Q: What does r2SCAN give for a substitutional tin impurity at the yttrium site in Al3YN4 (Cm, no. 8) (chemically ordered alloy)?
A: The distance from the Sn atom to its nearest neighbour, N (charge +1) is 2.01 Å and the displacement of the Sn atom from the lattice site (charge +1) is 0.04 Å.

Task: estimate the HSE06 result for a substitutional tin impurity at the gallium site in ordered Ga0.125Al0.875N (Cm, no. 8) (chemically ordered alloy).
Answer: distance from the Sn atom to its nearest neighbour, N (charge -1) 2.13 Å and displacement of the Sn atom from the lattice site (charge -1) 0.07 Å